## zinc-blende GaAs (F-43m), interstitial C, charge +1, spin 1/2, about C2v symmetry, nucleus: As with 4 Ga at 2.43 to 2.46 Å, 5.55 Å from the atom with the most spin, mean of 4 alike
hybrid DFT (HSE06) results
remark: the isotropic part lacks core polarization; in a test radical the isotropic part was over 25% off the all-electron value
Fermi contact hyperfine constant of ⁷⁵As: 18.0 MHz
⁷⁵As anisotropic HFCC (A∥ − A_iso)/2: 4.25 MHz